Simulation summary

| compound | space group | theory | remark | electron band mass [m0] |
|---|---|---|---|---|
| Fe3InO6 | R3, rhombohedral | DFT (PBE) | doubtful | 3.72 |